When Nb$_4$MoMn in #123 is calculated with DFT (r2SCAN) (remark: metallic, and in good metals electrons carry most of the heat), the bulk modulus divided by modulus of rigidity is 2.78, the longitudinal speed of sound is 5.86 km s⁻¹, the transverse speed of sound is 2.89 km s⁻¹, the average elastic wave velocity v$_m$ is 3.24 km s⁻¹, the characteristic Debye temperature Θ is 380 K and the κ$_{ph}$,min is 1.0 W m⁻¹ K⁻¹.
When LaNb$_8$O$_{14}$ in #55 is calculated with DFT (r2SCAN) (remark: metallic, and in good metals electrons carry most of the heat), the bulk modulus divided by modulus of rigidity is 1.91, the longitudinal speed of sound is 7.26 km s⁻¹, the transverse speed of sound is 4.03 km s⁻¹, the average elastic wave velocity v$_m$ is 4.49 km s⁻¹, the characteristic Debye temperature Θ is 580 K and the κ$_{ph}$,min is 1.6 W m⁻¹ K⁻¹.
We ran DFT (r2SCAN) on ScHfRuRh in F-43m (remark: metallic, and in good metals electrons carry most of the heat) and found that its bulk modulus divided by modulus of rigidity is 2.14, its longitudinal speed of sound is 5.23 km s⁻¹, its transverse speed of sound is 2.81 km s⁻¹, its average elastic wave velocity v$_m$ is 3.13 km s⁻¹, its characteristic Debye temperature Θ is 365 K and its κ$_{ph}$,min is 0.92 W m⁻¹ K⁻¹.
When Y$_2$MgGa$_9$ in #123 is calculated with DFT (r2SCAN) (remark: metallic, and in good metals electrons carry most of the heat), the bulk modulus divided by modulus of rigidity is 2.25, the longitudinal speed of sound is 4.19 km s⁻¹, the transverse speed of sound is 2.21 km s⁻¹, the average elastic wave velocity v$_m$ is 2.48 km s⁻¹, the characteristic Debye temperature Θ is 278 K and the κ$_{ph}$,min is 0.68 W m⁻¹ K⁻¹.
When BaTm$_2$NiO$_5$ in #62 is calculated with r2SCAN+U, the bulk modulus divided by modulus of rigidity is 1.86, the longitudinal speed of sound is 5.45 km s⁻¹, the transverse speed of sound is 3.05 km s⁻¹, the average elastic wave velocity v$_m$ is 3.40 km s⁻¹, the characteristic Debye temperature Θ is 429 K and the κ$_{ph}$,min is 1.2 W m⁻¹ K⁻¹.
When Rb2Li5B7O14 in Ama2 is calculated with DFT (r2SCAN), the bulk modulus divided by modulus of rigidity is 1.40, the longitudinal speed of sound is 5.50 km s⁻¹, the transverse speed of sound is 3.33 km s⁻¹, the average elastic wave velocity v$_m$ is 3.68 km s⁻¹, the characteristic Debye temperature Θ is 494 K and the κ$_{ph}$,min is 1.4 W m⁻¹ K⁻¹.
When Ti$_5$CrFe$_4$ in #123 is calculated with DFT (r2SCAN) (remark: metallic, and in good metals electrons carry most of the heat), the bulk modulus divided by modulus of rigidity is 1.76, the longitudinal speed of sound is 7.01 km s⁻¹, the transverse speed of sound is 3.99 km s⁻¹, the average elastic wave velocity v$_m$ is 4.43 km s⁻¹, the characteristic Debye temperature Θ is 561 K and the κ$_{ph}$,min is 1.5 W m⁻¹ K⁻¹.
We ran DFT (r2SCAN) on Ta$_5$CrFe$_4$ in #123 (remark: metallic, and in good metals electrons carry most of the heat) and found that its bulk modulus divided by modulus of rigidity is 2.41, its longitudinal speed of sound is 4.94 km s⁻¹, its transverse speed of sound is 2.55 km s⁻¹, its average elastic wave velocity v$_m$ is 2.86 km s⁻¹, its characteristic Debye temperature Θ is 350 K and its κ$_{ph}$,min is 0.94 W m⁻¹ K⁻¹.
When Y$_2$AuGe in #38 is calculated with DFT (r2SCAN) (remark: metallic, and in good metals electrons carry most of the heat), the bulk modulus divided by modulus of rigidity is 1.76, the longitudinal speed of sound is 4.42 km s⁻¹, the transverse speed of sound is 2.51 km s⁻¹, the average elastic wave velocity v$_m$ is 2.79 km s⁻¹, the characteristic Debye temperature Θ is 289 K and the κ$_{ph}$,min is 0.64 W m⁻¹ K⁻¹.
When K$_2$Mo$_3$As$_3$ in #187 is calculated with r2SCAN+rVV10 (remark: metallic, and in good metals electrons carry most of the heat), the bulk modulus divided by modulus of rigidity is 1.64, the longitudinal speed of sound is 3.97 km s⁻¹, the transverse speed of sound is 2.30 km s⁻¹, the average elastic wave velocity v$_m$ is 2.55 km s⁻¹, the characteristic Debye temperature Θ is 262 K and the κ$_{ph}$,min is 0.57 W m⁻¹ K⁻¹.
We ran DFT (r2SCAN) on Sr$_2$Pd$_2$Zn in #71 (remark: metallic, and in good metals electrons carry most of the heat) and found that its bulk modulus divided by modulus of rigidity is 2.23, its longitudinal speed of sound is 3.73 km s⁻¹, its transverse speed of sound is 1.98 km s⁻¹, its average elastic wave velocity v$_m$ is 2.21 km s⁻¹, its characteristic Debye temperature Θ is 228 K and its κ$_{ph}$,min is 0.51 W m⁻¹ K⁻¹.
We ran DFT (r2SCAN) on RbVO2(SeO4)·3H2O in P21 and found that its bulk modulus divided by modulus of rigidity is 1.84, its longitudinal speed of sound is 4.28 km s⁻¹, its transverse speed of sound is 2.40 km s⁻¹, its average elastic wave velocity v$_m$ is 2.67 km s⁻¹, its characteristic Debye temperature Θ is 353 K and its κ$_{ph}$,min is 0.99 W m⁻¹ K⁻¹.
We ran DFT (r2SCAN) on CoIr5 in Amm2 (remark: metallic, and in good metals electrons carry most of the heat) and found that its bulk modulus divided by modulus of rigidity is 2.40, its longitudinal speed of sound is 5.10 km s⁻¹, its transverse speed of sound is 2.64 km s⁻¹, its average elastic wave velocity v$_m$ is 2.95 km s⁻¹, its characteristic Debye temperature Θ is 366 K and its κ$_{ph}$,min is 1.0 W m⁻¹ K⁻¹.
We ran DFT (r2SCAN) on Sr$_3$Al$_2$O$_5$Cl$_2$ in #19 and found that its bulk modulus divided by modulus of rigidity is 2.24, its longitudinal speed of sound is 6.09 km s⁻¹, its transverse speed of sound is 3.22 km s⁻¹, its average elastic wave velocity v$_m$ is 3.60 km s⁻¹, its characteristic Debye temperature Θ is 414 K and its κ$_{ph}$,min is 1.0 W m⁻¹ K⁻¹.
When Nb$_2$Ru$_2$In in #63 is calculated with DFT (r2SCAN) (remark: metallic, and in good metals electrons carry most of the heat), the bulk modulus divided by modulus of rigidity is 2.19, the longitudinal speed of sound is 5.75 km s⁻¹, the transverse speed of sound is 3.06 km s⁻¹, the average elastic wave velocity v$_m$ is 3.42 km s⁻¹, the characteristic Debye temperature Θ is 401 K and the κ$_{ph}$,min is 1.0 W m⁻¹ K⁻¹.
When ZrCoRhZn in #216 is calculated with DFT (r2SCAN) (remark: metallic, and in good metals electrons carry most of the heat), the bulk modulus divided by modulus of rigidity is 2.69, the longitudinal speed of sound is 5.11 km s⁻¹, the transverse speed of sound is 2.55 km s⁻¹, the average elastic wave velocity v$_m$ is 2.86 km s⁻¹, the characteristic Debye temperature Θ is 347 K and the κ$_{ph}$,min is 0.95 W m⁻¹ K⁻¹.
We ran DFT (r2SCAN) on Re$_2$SbO$_6$ in #15 (remark: metallic, and in good metals electrons carry most of the heat) and found that its bulk modulus divided by modulus of rigidity is 1.62, its longitudinal speed of sound is 5.73 km s⁻¹, its transverse speed of sound is 3.33 km s⁻¹, its average elastic wave velocity v$_m$ is 3.70 km s⁻¹, its characteristic Debye temperature Θ is 480 K and its κ$_{ph}$,min is 1.3 W m⁻¹ K⁻¹.
When MnFePd$_4$ in #65 is calculated with DFT (r2SCAN) (remark: metallic, and in good metals electrons carry most of the heat), the bulk modulus divided by modulus of rigidity is 2.74, the longitudinal speed of sound is 4.85 km s⁻¹, the transverse speed of sound is 2.41 km s⁻¹, the average elastic wave velocity v$_m$ is 2.70 km s⁻¹, the characteristic Debye temperature Θ is 330 K and the κ$_{ph}$,min is 0.90 W m⁻¹ K⁻¹.
When NiCO$_4$ in #4 is calculated with r2SCAN+U, the bulk modulus divided by modulus of rigidity is 2.25, the longitudinal speed of sound is 5.85 km s⁻¹, the transverse speed of sound is 3.09 km s⁻¹, the average elastic wave velocity v$_m$ is 3.46 km s⁻¹, the characteristic Debye temperature Θ is 470 K and the κ$_{ph}$,min is 1.4 W m⁻¹ K⁻¹.
We ran DFT (r2SCAN) on ZrAu$_6$In in #12 (remark: metallic, and in good metals electrons carry most of the heat) and found that its bulk modulus divided by modulus of rigidity is 4.83, its longitudinal speed of sound is 3.35 km s⁻¹, its transverse speed of sound is 1.35 km s⁻¹, its average elastic wave velocity v$_m$ is 1.53 km s⁻¹, its characteristic Debye temperature Θ is 173 K and its κ$_{ph}$,min is 0.48 W m⁻¹ K⁻¹.
We ran DFT (r2SCAN) on ZnP3O9 in Cc (remark: metallic, and in good metals electrons carry most of the heat) and found that its bulk modulus divided by modulus of rigidity is 1.40, its longitudinal speed of sound is 5.05 km s⁻¹, its transverse speed of sound is 3.05 km s⁻¹, its average elastic wave velocity v$_m$ is 3.38 km s⁻¹, its characteristic Debye temperature Θ is 434 K and its κ$_{ph}$,min is 1.2 W m⁻¹ K⁻¹.
We ran r2SCAN+rVV10 on RbAuPo in #51 and found that its bulk modulus divided by modulus of rigidity is 1.92, its longitudinal speed of sound is 2.08 km s⁻¹, its transverse speed of sound is 1.15 km s⁻¹, its average elastic wave velocity v$_m$ is 1.28 km s⁻¹, its characteristic Debye temperature Θ is 115 K and its κ$_{ph}$,min is 0.22 W m⁻¹ K⁻¹.
We ran DFT (r2SCAN) on Ag$_8$Al$_2$Sn in #12 (remark: metallic, and in good metals electrons carry most of the heat) and found that its bulk modulus divided by modulus of rigidity is 3.94, its longitudinal speed of sound is 3.85 km s⁻¹, its transverse speed of sound is 1.67 km s⁻¹, its average elastic wave velocity v$_m$ is 1.89 km s⁻¹, its characteristic Debye temperature Θ is 217 K and its κ$_{ph}$,min is 0.60 W m⁻¹ K⁻¹.
When Ge$_3$Si$_2$O(PO$_4$)$_6$ in #163 is calculated with DFT (r2SCAN), the bulk modulus divided by modulus of rigidity is 1.35, the longitudinal speed of sound is 7.15 km s⁻¹, the transverse speed of sound is 4.37 km s⁻¹, the average elastic wave velocity v$_m$ is 4.83 km s⁻¹, the characteristic Debye temperature Θ is 617 K and the κ$_{ph}$,min is 1.6 W m⁻¹ K⁻¹.
When BaCa$_2$LaNi in #123 is calculated with DFT (r2SCAN) (remark: metallic, and in good metals electrons carry most of the heat), the bulk modulus divided by modulus of rigidity is 1.70, the longitudinal speed of sound is 3.50 km s⁻¹, the transverse speed of sound is 2.01 km s⁻¹, the average elastic wave velocity v$_m$ is 2.23 km s⁻¹, the characteristic Debye temperature Θ is 199 K and the κ$_{ph}$,min is 0.37 W m⁻¹ K⁻¹.
We ran DFT (r2SCAN) on Ti$_6$In$_2$S in #189 (remark: metallic, and in good metals electrons carry most of the heat) and found that its bulk modulus divided by modulus of rigidity is 2.36, its longitudinal speed of sound is 5.60 km s⁻¹, its transverse speed of sound is 2.91 km s⁻¹, its average elastic wave velocity v$_m$ is 3.26 km s⁻¹, its characteristic Debye temperature Θ is 375 K and its κ$_{ph}$,min is 0.95 W m⁻¹ K⁻¹.
We ran DFT (r2SCAN) on Hf$_2$CuAg$_3$ in #99 (remark: metallic, and in good metals electrons carry most of the heat) and found that its bulk modulus divided by modulus of rigidity is 4.01, its longitudinal speed of sound is 3.91 km s⁻¹, its transverse speed of sound is 1.69 km s⁻¹, its average elastic wave velocity v$_m$ is 1.91 km s⁻¹, its characteristic Debye temperature Θ is 219 K and its κ$_{ph}$,min is 0.60 W m⁻¹ K⁻¹.
We ran DFT (r2SCAN) on LaAl$_8$ in #139 (remark: metallic, and in good metals electrons carry most of the heat) and found that its bulk modulus divided by modulus of rigidity is 2.66, its longitudinal speed of sound is 5.32 km s⁻¹, its transverse speed of sound is 2.66 km s⁻¹, its average elastic wave velocity v$_m$ is 2.99 km s⁻¹, its characteristic Debye temperature Θ is 334 K and its κ$_{ph}$,min is 0.84 W m⁻¹ K⁻¹.
When Sc$_6$Pd$_5$Au in #65 is calculated with DFT (r2SCAN) (remark: metallic, and in good metals electrons carry most of the heat), the bulk modulus divided by modulus of rigidity is 3.09, the longitudinal speed of sound is 4.75 km s⁻¹, the transverse speed of sound is 2.26 km s⁻¹, the average elastic wave velocity v$_m$ is 2.54 km s⁻¹, the characteristic Debye temperature Θ is 288 K and the κ$_{ph}$,min is 0.75 W m⁻¹ K⁻¹.
We ran r2SCAN+rVV10 on K$_4$PdAs$_2$S$_8$ in #2 and found that its bulk modulus divided by modulus of rigidity is 1.98, its longitudinal speed of sound is 3.35 km s⁻¹, its transverse speed of sound is 1.84 km s⁻¹, its average elastic wave velocity v$_m$ is 2.05 km s⁻¹, its characteristic Debye temperature Θ is 206 K and its κ$_{ph}$,min is 0.44 W m⁻¹ K⁻¹.
We ran DFT (r2SCAN) on ScIrGa in #62 (remark: metallic, and in good metals electrons carry most of the heat) and found that its bulk modulus divided by modulus of rigidity is 4.14, its longitudinal speed of sound is 4.40 km s⁻¹, its transverse speed of sound is 1.88 km s⁻¹, its average elastic wave velocity v$_m$ is 2.13 km s⁻¹, its characteristic Debye temperature Θ is 246 K and its κ$_{ph}$,min is 0.69 W m⁻¹ K⁻¹.
When Rb$_2$HgTe in #225 is calculated with r2SCAN+rVV10, the bulk modulus divided by modulus of rigidity is 1.74, the longitudinal speed of sound is 2.36 km s⁻¹, the transverse speed of sound is 1.35 km s⁻¹, the average elastic wave velocity v$_m$ is 1.50 km s⁻¹, the characteristic Debye temperature Θ is 132 K and the κ$_{ph}$,min is 0.25 W m⁻¹ K⁻¹.